bare Ge(100), with buckled dimers (p(2×2)), band of the rock of CH3 bonded to Si (mixed with the antisymmetric Si-C stretch of CH3 bonded to Si; the 2nd highest in wavenumber of 3 such; 2 modes per cell) at the reacting site after the step SiMe3(NMe2) → SiMe3* + NMe2*, 1.3 nm² cell / r²SCAN+rVV10 (remark: not checked against measurements; the product may have lower forms) / infrared intensity (per cell, field normal to the surface): 1.2 km/mol
α-cristobalite SiO2(101) surface with 4.9 single silanol groups per nm², band of the Si-O stretch of O bonded to Hf and Si (mixed with the Hf-O stretch of O bonded to Hf and Si; one mode per cell) at the reacting site before the step Hf-O-H* + Ti(OMe)4 → Hf-O-Ti(OMe)3* + MeOH (earlier: HfCl4 binds at O-H and loses Cl as HCl, then H2O replaces the grafted group's Cl with OH, releasing HCl (three times)), cell area 1.6 nm² / rev-vdW-DF2 (remark: not checked against measurements) / infrared intensity (per cell, field normal to the surface): 350 km/mol